First-principles data

scandium-doped ZrO₂, antipolar orthorhombic phase (Pbca), 6.25% of cation sites doped, 1.56% of oxygen sites vacant as compensation, epitaxially strained to the (111) plane of the polar phase at -2% biaxial strain, in its own lowest-energy orientation, single Zr₃₀Sc₂O₆₃ SQS by DFT (PBEsol) (remark: not checked against measurements) → ΔE vs. polar Pca21 film -12.3 meV per formula unit
solid C10H24Cl2N6Si (SMILES CN(C)C(=N[Si](Cl)(Cl)N=C(N(C)C)N(C)C)N(C)C), molecular solid, space group: P21/c, formula units per primitive cell: 4, packing: hypothetical, from the Ge analog by rev-vdW-DF2 → ρ_calc 1.310 g/cc, lattice parameter (unique axis) 11.506 Å
tetragonal barium metatitanate, substitutional hydrogen on the oxygen site, at the 1b Wyckoff position with 2 Ti nearest neighbours, average distance 2.05 Å by DFT (r2SCAN) (remark: the perfect host is probably unstable at 0 K) → shortest H–Ti separation, defect charge 0 2.05 Å, displacement of H from the lattice site in charge state 0 0.02 Å
(0001)-oriented wurtzite-type GaN between Zr(0001) electrodes at zero bias, 8 cation planes thick, hcp Zr strained to fit the film, single domain by HSE06 band edges on the r2SCAN+rVV10 line-up (remark: this method missed its lab check; an electrode reconstructed; an interface reacted; in GaN, electron barriers came out too high and hole barriers too low) → electron injection barrier at the electrode from which the polarization points away 0.89 eV, electron SBH at the interface on the head side of the polarization vector 2.21 eV, Schottky barrier for holes ΦBp (P away from the contact) 2.33 eV, φBp at the interface where P points from the film into the electrode 1.01 eV
monoclinic P21/c Hf₀.₅Zr₀.₅O₂ with 6.25% cation-site Lu doping and 1.56% of O sites vacant for charge compensation, epitaxially strained to the (001) plane of the polar phase at -2% biaxial strain, in its own lowest-energy orientation, single Hf₁₅Zr₁₅Lu₂O₆₃ SQS by r2SCAN+rVV10 → mean Born dynamical charge of Lu 3.79 e, mean Born dynamical charge of Hf 5.15 e, mean Born dynamical charge of Zr 5.25 e, mean Born dynamical charge of O -2.60 e
hydroxylated monoclinic HfO₂ (1̄11) facet with 2.3 terminal OH and 2.3 μ-OH groups per nm², surface Hf atom (bonded to 6 O and H, and to C of the adsorbate; 1.5 Å below the adsorbate-free surface's top heavy atom; one of 2 alike) beside intact adsorbed AlMe3, areal coverage of 0.76 per square nanometer by PBEsol ΔSCF on r2SCAN+rVV10 geometries (remark: its lab check passed, but had no case like this; its calibration, in a metal, may not carry over; less sure for a transition metal in a compound) → Hf 4f7/2 core ionization energy (relative to the vacuum level of the surface with no adsorbate, calibrated using one experimental peak) 20.98 eV
dissociation of adsorbed SiCl₃F into SiCl₃* and F* on Si-terminated Mo₅Si₃(110) by r2SCAN+rVV10//rev-vdW-DF2 (remark: the same calculation in rev-vdW-DF2 missed its lab check) → reaction barrier measured from the adsorbed reactant 0.91 eV, Ea,app (from the gas-phase reactant) 0.50 eV
Al₂O₃ film on the Al₀.₂₅Ga₀.₇₅N(0001) substrate, Al atom (bonded to 4 N at 1.89 to 1.91 Å; 6.0 Å into the Al0.25Ga0.75N from the interface at the Ga face (0001) of Al0.25Ga0.75N) in a stack by HSE06 ΔSCF (remark: atoms' shifts narrowly missed their lab check; one small model of the interface; the glass has partly ordered; the frozen core made Al's shifts 12% off in test molecules) → Al 2p core-level shift with respect to the mean binding energy in the Al₀.₂₅Ga₀.₇₅N interior -0.02 eV
boron-doped wurtzite Al₀.₇₅Sc₀.₂₅N (8.33% of cation sites), (0001) epitaxial film, -3% biaxial strain, alloy modeled by one Al₃₂Sc₁₂B₄N₄₈ SQS by DFT (PBEsol) (remark: not checked against measurements) → longitudinal acoustic velocity along c (open circuit) 9.59 km s⁻¹
H in-diffusion at Si-terminated tetragonal MoSi₂(112), hydrogen at 1.2 atoms per nm², moving from its lowest energy minimum at depths up to 2.15 Å to its lowest at depths of 2.15 to 4.3 Å by r2SCAN+rVV10 on rescaled rev-vdW-DF2 geometries (remark: not checked against measurements) → overall activation energy (no ZPE) 0.31 eV
GaAl₇N₈ [Cm], substitutional molybdenum on the gallium site, ordered alloy, chemical potentials referenced to the elemental phases by rev-vdW-DF2 with HSE06 band edges (remark: not checked against measurements) → E_form (EF at midgap) 2.88 eV, most stable charge state with the Fermi level at midgap 1 e
2H-molybdenum(IV) selenide, nickel in an interstitial position by hybrid DFT (HSE06) → shortest Ni–Se separation, defect charge +1 2.27 Å
bare W(110), (cyclopentadienyl)tris(dimethylamido)hafnium adsorbed on a full inhibitor layer of pyrrole (bound by pyrrole → C4H4N* + ½ H2; 4.7 per nm²), less one molecule per cell,, 1.48 nm² cell, gas at 10 Pa by transition-state theory on rev-vdW-DF2//r2SCAN+rVV10 (remark: not checked against measurements; with estimated vibrations) → log10 of the equilibrium fractional coverage by the intact molecule at 250 °C, ignoring reactions -6.8
breaking of the Si-O bond in a cluster model of SiO₂, Si(OSiH₃)₂Cl-OSiH₃, on reaction with F⁻ in the aqueous phase, 3 additional explicit H₂O, etchant at 1 mol L⁻¹, associative reaction path by r2SCAN-D4/SMD//B3LYP-D4 (remark: this method missed its lab check) → G_rel of the reactant complex (RC) at 25 °C, with the infinitely separated reactants set to zero 28.3 kJ mol⁻¹, G(TS1) − G(separated reactants) for Si–F formation at 25 °C 34.2 kJ mol⁻¹, ΔG(INT) vs. separated reactants (adduct, 25 °C) -1.0 kJ mol⁻¹, Gibbs energy of the Si–O cleavage transition state (TS2) at 25 °C measured from the reactants at infinite separation 81.2 kJ mol⁻¹, Gibbs free energy of the product complex relative to the separated reactants at 25 °C 10.1 kJ mol⁻¹
third intermediate in the aqueous cleavage of the Si-Ge bond of Si(GeH3)F2-GeH3 (a cluster model of SiGe) by F⁻, 3 further explicit waters, etchant at 1 mol/L, associative path; at this point: with the bond broken and a new group on the center by ωB97M-V/SMD//B3LYP-D4 → charge of the central Si in Knizia's intrinsic atomic orbital scheme 1.70 e, leaving Ge atom charge (IAO) -0.37 e, Wiberg bond order (WBO) of the new silicon–oxygen bond 0.57
amorphous Al₂O₃ surface bearing 7.2 OH groups per nm², reaction O-H* + SiH3(nBu) → O-SiH2(nBu)* + H2 (SiH3(nBu) = butylsilane), at a gas pressure of 10 Pa, in a 1.11 nm² simulation cell by transition-state theory on optB88-vdW//r2SCAN+rVV10 (remark: not checked against measurements; one patch of a glass that a learned potential made; the slab has a lower form) → log10 of the first-order rate constant for desorption of the gaseous product in s⁻¹ at 250 °C 12.9